When GaN (wurtzite, compensated vacancies, cation sites 2.08% vacant, N sites 2.08% vacant) (mechanically free, Ga₄₇N₄₇ cell, lowest of the unconstrained pathways found for reversing the polarization of 48 formula units) is calculated with HSE06 on r2SCAN+rVV10 geometries, the theoretical energy gap (at the transition state) is 1.9 eV.

We ran HSE06 on r2SCAN+rVV10 geometries on Hf₀.₅Zr₀.₅O₂:Sc (Pca2₁, 6.25% cation-site substitution, 1.56% of O sites vacant for charge balance) (polar-phase (001) in-plane lattice, ε_∥ = +1%, this phase in its lowest-energy epitaxial orientation, single quasirandom Hf₁₅Zr₁₅Sc₂O₆₃ supercell) (remark: not checked against measurements) and found that its theoretical energy gap (counting any defect levels) is 5.0 eV.

When Pca2₁ ZrO₂ with Sr on 3.12% and W on 3.12% of the cation sites (zero stress, one Zr₃₀SrWO₆₄ special quasirandom structure (SQS)) is calculated with HSE06 hybrid DFT (remark: not checked against measurements), the theoretical energy gap (counting any defect levels) is 4.1 eV.

We ran HSE06 on r2SCAN+rVV10 geometries on layered hexagonal AlN alloyed with Sc (8.33% of the cation sublattice), flat layers imposed (in-plane cell vectors of the wurtzite phase's (0001) plane scaled by -3% biaxial strain, one special quasi-random Al₄₄Sc₄N₄₈ cell) (remark: this method missed its lab check) and found that its theoretical energy gap (counting any defect levels) is 4.0 eV.

When wurtzite-type ZnO with magnesium substituted on 66.7% of the cation sites ((0001) film, 0% epitaxial strain, one Mg₃₂Zn₁₆O₄₈ SQS supercell) is calculated with r2SCAN meta-GGA (remark: the same calculation in HSE06 missed its lab check), the theoretical energy gap (counting any defect levels) is 3.0 eV.

When the antipolar Pbca phase of ZrO₂ with Al substituted on 6.25% of the cation sites and 1.56% of the O sites vacant for charge compensation (polar-phase (001) in-plane lattice, ε_∥ = -1%, this phase in its lowest-energy epitaxial orientation, single quasirandom Zr₃₀Al₂O₆₃ supercell) is calculated with HSE06 on r2SCAN+rVV10 geometries (remark: not checked against measurements), the theoretical energy gap (counting any defect levels) is 5.3 eV.

When polar orthorhombic (Pca21) ZrO₂ with Ta on 3.12% of the cation sites and N on 1.56% of the anion sites (zero stress, single Zr₃₁TaO₆₃N SQS cell, homogeneous polarization switching with polar and spacer layers interchanged) is calculated with HSE06 on r2SCAN+rVV10 geometries (remark: the band's highest image may be no saddle; another path to the same state is lower), the theoretical energy gap (at the transition state) is 5.3 eV.

We ran HSE06 on r2SCAN+rVV10 geometries on wurtzite GaN with Ca on 8.33% of the cation sites and Zr on 8.33% of the cation sites ((0001) film at +2% biaxial strain, one quasi-random Ga40Ca4Zr4N48 cell) (remark: this method missed its lab check) and found that its theoretical energy gap (counting any defect levels) is 2.8 eV.

We ran DFT (PBEsol) on wurtzite-type GaN with lanthanum substituted on 33.3% of the cation sites ((0001) film, -3% epitaxial strain, one Ga₃₂La₁₆N₄₈ SQS supercell) (remark: the same calculation in HSE06 missed its lab check) and found that its theoretical energy gap (counting any defect levels) is 1.2 eV.

When polar orthorhombic Hf₀.₅Zr₀.₅O₂ with Ti substituting for 6.25% of the cations ((001) film, -1% epitaxial strain, one Hf₁₅Zr₁₅Ti₂O₆₄ SQS supercell) is calculated with HSE06 on r2SCAN+rVV10 geometries (remark: not checked against measurements), the theoretical energy gap (counting any defect levels) is 4.7 eV.

When tetragonal Hf₀.₅Zr₀.₅O₂:Ce (P42/nmc, Ce at 12.5% of cations) (polar-phase (111) in-plane lattice, ε_∥ = 0%, this phase in its lowest-energy epitaxial orientation, single quasirandom Hf₁₄Zr₁₄Ce₄O₆₄ supercell) is calculated with DFT-LDA (remark: not checked against measurements), the theoretical energy gap (counting any defect levels) is 2.4 eV.

We ran HSE06 on r2SCAN+rVV10 geometries on rock salt GaN with Li on 4.17% of the cation sites and Zr on 8.33% of the cation sites (stress-free, one quasi-random Ga42Zr4Li2N48 cell) (remark: this method missed its lab check) and found that its theoretical energy gap (counting any defect levels) is 2.3 eV.

We ran HSE06 on r2SCAN+rVV10 geometries on antipolar o-ZrO₂ (Pbca) containing 6.25% Ga and 6.25% Sc on a cation basis plus compensating V_O on 3.12% of the O sublattice (zero stress, one Zr₂₈Ga₂Sc₂O₆₂ special quasirandom structure (SQS)) (remark: not checked against measurements) and found that its theoretical energy gap (counting any defect levels) is 5.2 eV.

We ran G0W0@r2SCAN on r2SCAN+rVV10 geometries on polar orthorhombic (Pca21) ZrO₂ ((001) layer biaxially strained by -2%) (remark: not checked against measurements) and found that its theoretical energy gap is 5.8 eV.

When wurtzite AlN with Ga on 12.5% of the cation sites and Gd on 12.5% of the cation sites (stress-free, one quasi-random Al36Ga6Gd6N48 cell) is calculated with HSE06 hybrid DFT (remark: this method missed its lab check; 4f levels left out), the theoretical energy gap (counting any defect levels) is 4.3 eV.

We ran DFT-LDA on wurtzite AlN co-doped with Mg (12.5% of cation sites) and Ge (12.5% of cation sites) (zero stress, one Al₃₆Mg₆Ge₆N₄₈ special quasirandom structure (SQS)) (remark: the same calculation in HSE06 missed its lab check) and found that its theoretical energy gap (counting any defect levels) is 2.5 eV.